We ran ωB97M-V//r2SCAN+rVV10 on SO2Cl2 adsorbed on α-cristobalite SiO2(101) with 4.9 single silanols per nm² (coverage 0.61 per nm², intact) (remark: the same calculation in r2SCAN+rVV10 missed its lab check) and found that its adsorption energy (negative if bound) is -0.52 eV.